Calculated properties

* low-density SiO2 glass, one Cl2 molecule, transition-state structure in the ring of 10 Si and 10 O forming one cell's limiting constriction, whose centre lies 2.81 Å from the nearest atom of the undistorted network, shortest contact 2.98 Å from guest Cl to host O: r²SCAN+rVV10 (remark: the glass is a bond-switching model) maximum guest harmonic frequency in the frozen-host approximation 560 1/cm, 2nd highest harmonic frequency of the guest (host atoms fixed) 150 1/cm, harmonic vibrational frequency of the guest's 3rd highest mode with the glass atoms frozen 110 1/cm, harmonic vibrational frequency of the guest's 4th highest mode with the glass atoms frozen 80 1/cm, harmonic vibrational frequency of the guest's 5th highest mode with the glass atoms frozen 60 1/cm
* hydrogenated amorphous carbon (a-C:H, 36 at.% H, C96H54 cell), one CO2 molecule, TS for passage through one cell's bottleneck, a ring of 21 C, centre 1.52 Å from the closest atom of the undisturbed matrix, closest approach of guest O to host H 1.83 Å: r²SCAN+rVV10 (remark: the glass is a bond-switching model; for the intact gas, which may also react with the glass) maximum guest harmonic frequency in the frozen-host approximation 2440 1/cm, 2nd highest harmonic frequency of the guest (host atoms fixed) 1360 1/cm, harmonic vibrational frequency of the guest's 3rd highest mode with the glass atoms frozen 550 1/cm, harmonic vibrational frequency of the guest's 4th highest mode with the glass atoms frozen 510 1/cm, harmonic vibrational frequency of the guest's 5th highest mode with the glass atoms frozen 380 1/cm, harmonic vibrational frequency of the guest's 6th highest mode with the glass atoms frozen 230 1/cm
* hydrogenated amorphous silicon, with 10% H (modelled as H12Si108), one CO molecule, at one cell's bottleneck, in a ring of 11 Si atoms, centred 1.27 Å from the nearest atom of the undisturbed glass, closest contact C to H 2.22 Å, at the transition state: r²SCAN+rVV10 (remark: a learned potential made the glass; for the intact gas, which may also react with the glass; the gas is partly an ion, which semilocal DFT favours) maximum guest harmonic frequency in the frozen-host approximation 1860 1/cm, 2nd highest harmonic frequency of the guest (host atoms fixed) 330 1/cm, harmonic vibrational frequency of the guest's 3rd highest mode with the glass atoms frozen 290 1/cm, harmonic vibrational frequency of the guest's 4th highest mode with the glass atoms frozen 220 1/cm, harmonic vibrational frequency of the guest's 5th highest mode with the glass atoms frozen 160 1/cm
* amorphous Ga2O3, one H2O molecule, at one cell's lowest site, centred 1.92 Å from the nearest atom of the undisturbed glass, closest contact H to O 1.38 Å, at rest: r²SCAN+rVV10 (remark: a learned potential made the glass; for the intact gas, which may also react with the glass) maximum guest harmonic frequency in the frozen-host approximation 2200 1/cm, 2nd highest harmonic frequency of the guest (host atoms fixed) 1880 1/cm, harmonic vibrational frequency of the guest's 3rd highest mode with the glass atoms frozen 1570 1/cm, harmonic vibrational frequency of the guest's 4th highest mode with the glass atoms frozen 1280 1/cm, harmonic vibrational frequency of the guest's 5th highest mode with the glass atoms frozen 1250 1/cm, harmonic vibrational frequency of the guest's 6th highest mode with the glass atoms frozen 1010 1/cm
* fluorosilicate glass (SiOF) with 7% F (modelled as Si36F8O68), one HF molecule, at one cell's lowest site, centred 2.51 Å from the nearest atom of the undisturbed glass, closest contact H to F 1.76 Å, at rest: r²SCAN+rVV10 (remark: the glass is a bond-switching model) maximum guest harmonic frequency in the frozen-host approximation 3840 1/cm, 2nd highest harmonic frequency of the guest (host atoms fixed) 520 1/cm, harmonic vibrational frequency of the guest's 3rd highest mode with the glass atoms frozen 470 1/cm, harmonic vibrational frequency of the guest's 4th highest mode with the glass atoms frozen 200 1/cm, harmonic vibrational frequency of the guest's 5th highest mode with the glass atoms frozen 110 1/cm, harmonic vibrational frequency of the guest's 6th highest mode with the glass atoms frozen 70 1/cm
* OSG (SiCOH) with one methyl group per Si atom (modeled as Si22C22O33H66), one H2O molecule, solute at rest in its lowest-energy site in one amorphous cell, centred 2.29 Å from the nearest atom of the solute-free host, minimum solute–host separation r(H–O) = 2.09 Å: r²SCAN+rVV10 (remark: the glass is a bond-switching model) maximum guest harmonic frequency in the frozen-host approximation 3830 1/cm, 2nd highest harmonic frequency of the guest (host atoms fixed) 3690 1/cm, harmonic vibrational frequency of the guest's 3rd highest mode with the glass atoms frozen 1610 1/cm, harmonic vibrational frequency of the guest's 4th highest mode with the glass atoms frozen 500 1/cm, harmonic vibrational frequency of the guest's 5th highest mode with the glass atoms frozen 270 1/cm, harmonic vibrational frequency of the guest's 6th highest mode with the glass atoms frozen 260 1/cm
* hydrogenated amorphous SiCN with 39 atomic percent hydrogen (simulated as Si36N22C28H54), one CH4 molecule, one cell's bottleneck site, center-to-nearest-atom distance 1.97 Å in the unperturbed glass, closest contact pair H/H at 1.91 Å, evaluated at the saddle point: r²SCAN+rVV10 (remark: the glass is a bond-switching model; one of the path's saddles is unconfirmed, so the barrier may be too low) harmonic vibrational frequency of the guest's 13th highest mode with the glass atoms frozen 250 1/cm, harmonic vibrational frequency of the guest's 14th highest mode with the glass atoms frozen 220 1/cm
* ZrO2 with an amorphous structure, one H2O molecule, solute at rest in its lowest-energy site in one amorphous cell, centred 1.54 Å from the nearest atom of the solute-free host, minimum solute–host separation r(H–O) = 1.49 Å: r²SCAN+rVV10 (remark: a learned potential made the glass; bonds of the glass change; for the intact gas, which may also react with the glass) maximum guest harmonic frequency in the frozen-host approximation 3230 1/cm, 2nd highest harmonic frequency of the guest (host atoms fixed) 2530 1/cm, harmonic vibrational frequency of the guest's 3rd highest mode with the glass atoms frozen 1630 1/cm, harmonic vibrational frequency of the guest's 4th highest mode with the glass atoms frozen 1120 1/cm, harmonic vibrational frequency of the guest's 5th highest mode with the glass atoms frozen 870 1/cm, harmonic vibrational frequency of the guest's 6th highest mode with the glass atoms frozen 740 1/cm
* H-containing amorphous SiOCN (11 at.% H, simulated as Si40O40N18C10H14), one Ar atom, at one cell's bottleneck, in a ring of 11 Si, 2 C, 2 N and 7 O atoms, centred 2.28 Å from the nearest atom of the undisturbed glass, closest contact Ar to H 2.42 Å, at the transition state: r²SCAN+rVV10 (remark: the glass is a bond-switching model) maximum guest harmonic frequency in the frozen-host approximation 180 1/cm, 2nd highest harmonic frequency of the guest (host atoms fixed) 140 1/cm
* amorphous Si2N2O, one H2O molecule, at one cell's bottleneck, in a ring of 7 Si, 6 N and 1 O atoms, centred 0.96 Å from the nearest atom of the undisturbed glass, closest contact H to O 1.38 Å, at the transition state: r²SCAN+rVV10 (remark: a learned potential made the glass; for the intact gas, which may also react with the glass) harmonic vibrational frequency of the guest's 7th highest mode with the glass atoms frozen 620 1/cm, harmonic vibrational frequency of the guest's 8th highest mode with the glass atoms frozen 390 1/cm
* Si4O5N2 with an amorphous structure, one H2O molecule, solute at rest in its lowest-energy site in one amorphous cell, centred 2.66 Å from the nearest atom of the solute-free host, minimum solute–host separation r(H–O) = 2.11 Å: r²SCAN+rVV10 (remark: a learned potential made the glass; for the intact gas, which may also react with the glass) maximum guest harmonic frequency in the frozen-host approximation 3810 1/cm, 2nd highest harmonic frequency of the guest (host atoms fixed) 3690 1/cm, harmonic vibrational frequency of the guest's 3rd highest mode with the glass atoms frozen 1590 1/cm, harmonic vibrational frequency of the guest's 4th highest mode with the glass atoms frozen 540 1/cm, harmonic vibrational frequency of the guest's 5th highest mode with the glass atoms frozen 460 1/cm, harmonic vibrational frequency of the guest's 6th highest mode with the glass atoms frozen 320 1/cm
* amorphous sp²-bonded BN, one Cl2 molecule, at one cell's lowest site, centred 2.63 Å from the nearest atom of the undisturbed glass, closest contact Cl to N 2.40 Å, at rest: r²SCAN+rVV10 (remark: the glass is a bond-switching model; for the intact gas, which may also react with the glass) maximum guest harmonic frequency in the frozen-host approximation 400 1/cm, 2nd highest harmonic frequency of the guest (host atoms fixed) 240 1/cm, harmonic vibrational frequency of the guest's 3rd highest mode with the glass atoms frozen 190 1/cm, harmonic vibrational frequency of the guest's 4th highest mode with the glass atoms frozen 150 1/cm, harmonic vibrational frequency of the guest's 5th highest mode with the glass atoms frozen 120 1/cm, harmonic vibrational frequency of the guest's 6th highest mode with the glass atoms frozen 90 1/cm
* hydrogenated amorphous SiC with 42 atomic percent hydrogen (simulated as Si40C44H60), one CO molecule, at one cell's bottleneck, in a ring of 12 Si and 12 C atoms, centred 1.31 Å from the nearest atom of the undisturbed glass, closest contact C to H 2.06 Å, at the transition state: r²SCAN+rVV10 (remark: the glass is a bond-switching model; for the intact gas, which may also react with the glass) maximum guest harmonic frequency in the frozen-host approximation 2060 1/cm, 2nd highest harmonic frequency of the guest (host atoms fixed) 320 1/cm, harmonic vibrational frequency of the guest's 3rd highest mode with the glass atoms frozen 250 1/cm, harmonic vibrational frequency of the guest's 4th highest mode with the glass atoms frozen 220 1/cm, harmonic vibrational frequency of the guest's 5th highest mode with the glass atoms frozen 210 1/cm
* organosilicate glass (SiCOH) with CH3/Si = 1/3 (Si30C10O55H30 model), one CO2 molecule, saddle point at a single cell's diffusion bottleneck, whose center is 2.36 Å from the closest atom of the guest-free glass, closest contact d(O–H) = 2.35 Å: r²SCAN+rVV10 (remark: the glass is a bond-switching model; one of the path's saddles is unconfirmed, so the barrier may be too low) harmonic vibrational frequency of the guest's 7th highest mode with the glass atoms frozen 140 1/cm, harmonic vibrational frequency of the guest's 8th highest mode with the glass atoms frozen 130 1/cm
* Si28B6P4O75 model of BPSG with three B and two P for every 14 Si, one NH3 molecule, saddle point at one cell's bottleneck, ring of 8 Si + 1 B + 2 P + 11 O, center 2.25 Å from the closest atom of the pristine glass, closest contact d(H–O) = 2.10 Å: r²SCAN+rVV10 (remark: the glass is a bond-switching model; the barrier is only a lower bound for its path; a lower path may be missing) harmonic vibrational frequency of the guest's 7th highest mode with the glass atoms frozen 450 1/cm, harmonic vibrational frequency of the guest's 8th highest mode with the glass atoms frozen 270 1/cm, harmonic vibrational frequency of the guest's 9th highest mode with the glass atoms frozen 250 1/cm, harmonic vibrational frequency of the guest's 10th highest mode with the glass atoms frozen 180 1/cm, harmonic vibrational frequency of the guest's 11th highest mode with the glass atoms frozen 160 1/cm
* H-containing amorphous SiBCN (8 at.% H, simulated as Si28B24N54C8H10), one CH4 molecule, most favorable site in one cell, center to nearest glass atom 2.61 Å before insertion, shortest contact after insertion 2.04 Å for H–H, no thermal motion: r²SCAN+rVV10 (remark: the glass is a bond-switching model; bonds of the glass change; for the intact gas, which may also react with the glass; counted from a lower form of the glass) harmonic vibrational frequency of the guest's 13th highest mode with the glass atoms frozen 200 1/cm, harmonic vibrational frequency of the guest's 14th highest mode with the glass atoms frozen 190 1/cm, harmonic vibrational frequency of the guest's 15th highest mode with the glass atoms frozen 130 1/cm
* hydrogenated amorphous silicon nitride (SiN:H) with 20% H (modelled as Si44N62H26), one CH4 molecule, at one cell's bottleneck, in a ring of 6 Si and 6 N atoms, centred 0.89 Å from the nearest atom of the undisturbed glass, closest contact H to N 1.86 Å, at the transition state: r²SCAN+rVV10 (remark: the glass is a bond-switching model) harmonic vibrational frequency of the guest's 13th highest mode with the glass atoms frozen 450 1/cm, harmonic vibrational frequency of the guest's 14th highest mode with the glass atoms frozen 350 1/cm
* amorphous SiO2 with one OH group to six Si (modelled as Si36O75H6), one Ar atom, at one cell's lowest site, centred 3.01 Å from the nearest atom of the undisturbed glass, closest contact Ar to O 3.11 Å, at rest: r²SCAN+rVV10 (remark: the glass is a bond-switching model) maximum guest harmonic frequency in the frozen-host approximation 100 1/cm, 2nd highest harmonic frequency of the guest (host atoms fixed) 50 1/cm, harmonic vibrational frequency of the guest's 3rd highest mode with the glass atoms frozen 50 1/cm
* organosilicate glass (SiCOH) with CH2 as a quarter of its bridges (modelled as Si32C16O48H32), one CH4 molecule, at one cell's lowest site, centred 2.81 Å from the nearest atom of the undisturbed glass, closest contact H to H 2.49 Å, at rest: r²SCAN+rVV10 (remark: the glass is a bond-switching model) harmonic vibrational frequency of the guest's 7th highest mode with the glass atoms frozen 1320 1/cm, harmonic vibrational frequency of the guest's 8th highest mode with the glass atoms frozen 1310 1/cm, harmonic vibrational frequency of the guest's 9th highest mode with the glass atoms frozen 1310 1/cm, harmonic vibrational frequency of the guest's 10th highest mode with the glass atoms frozen 210 1/cm, harmonic vibrational frequency of the guest's 11th highest mode with the glass atoms frozen 160 1/cm, harmonic vibrational frequency of the guest's 12th highest mode with the glass atoms frozen 110 1/cm
* organosilica glass (SiCOH) with Si:CH3 = 3:2 (model composition Si27C18O45H54), one Kr atom, saddle point at a single cell's diffusion bottleneck, whose center is 1.78 Å from the closest atom of the guest-free glass, closest contact d(Kr–H) = 2.72 Å: r²SCAN+rVV10 (remark: the glass is a bond-switching model; one of the path's saddles is unconfirmed, so the barrier may be too low) maximum guest harmonic frequency in the frozen-host approximation 90 1/cm, 2nd highest harmonic frequency of the guest (host atoms fixed) 70 1/cm
* Ta2O5 with an amorphous structure, one H2 molecule, transition-state structure in the ring of 5 Ta and 5 O forming one cell's limiting constriction, whose centre lies 1.69 Å from the nearest atom of the undistorted network, shortest contact 1.92 Å from guest H to host O: r²SCAN+rVV10 (remark: a learned potential made the glass) maximum guest harmonic frequency in the frozen-host approximation 4330 1/cm, 2nd highest harmonic frequency of the guest (host atoms fixed) 990 1/cm, harmonic vibrational frequency of the guest's 3rd highest mode with the glass atoms frozen 880 1/cm, harmonic vibrational frequency of the guest's 4th highest mode with the glass atoms frozen 790 1/cm, harmonic vibrational frequency of the guest's 5th highest mode with the glass atoms frozen 440 1/cm
* HfSiO4 with an amorphous structure, one Ar atom, transition state, bottleneck of one cell, ring atoms: 4 Hf, 2 Si and 6 O, center to nearest atom of unperturbed glass: 2.01 Å, shortest contact: 2.61 Å for Ar–O: r²SCAN+rVV10 (remark: a learned potential made the glass; the top is approximate, as no saddle converged) maximum guest harmonic frequency in the frozen-host approximation 270 1/cm, 2nd highest harmonic frequency of the guest (host atoms fixed) 160 1/cm
* Al2SiO5 with an amorphous structure, one Ar atom, solute at rest in its lowest-energy site in one amorphous cell, centred 2.45 Å from the nearest atom of the solute-free host, minimum solute–host separation r(Ar–O) = 2.71 Å: r²SCAN+rVV10 (remark: a learned potential made the glass) maximum guest harmonic frequency in the frozen-host approximation 220 1/cm, 2nd highest harmonic frequency of the guest (host atoms fixed) 160 1/cm, harmonic vibrational frequency of the guest's 3rd highest mode with the glass atoms frozen 130 1/cm
* TiO2 with an amorphous structure, one He atom, solute at rest in its lowest-energy site in one amorphous cell, centred 2.49 Å from the nearest atom of the solute-free host, minimum solute–host separation r(He–O) = 2.52 Å: r²SCAN+rVV10 (remark: a learned potential made the glass) maximum guest harmonic frequency in the frozen-host approximation 320 1/cm, 2nd highest harmonic frequency of the guest (host atoms fixed) 280 1/cm, harmonic vibrational frequency of the guest's 3rd highest mode with the glass atoms frozen 220 1/cm